Computed values

PBEsol run on cubic cesium sodium scandium iodide Cs2NaScI6 in Fm-3m, no. 225 finished: average electronic part of the relative permittivity = 4.045, n_avg (long-wavelength limit, mean over directions) = 2.011, signed birefringence (n_ε − n_ω) = 0.000
LDA run on TiO2-II in Pbcn, -2% biaxial strain in the (100) plane finished: longest center-to-vertex distance in the O coordination polyhedron = 2.051 Å, strain along the (100) plane normal = 2.269 %